Computed values

compound, symmetry, case, functional, remark, highest-frequency Γ mode without LO–TO splitting [cm-1]
InAl4P2Sb3, #160, under 4 GPa, PBEsol, without LO-TO splitting, 458